NaMg5 (space group P-62m) / PBEsol (remark: doubtful) / ΔE<sub>mix</sub> vs. P63/mmc Na and P63/mmc Mg: 60.87 meV per atom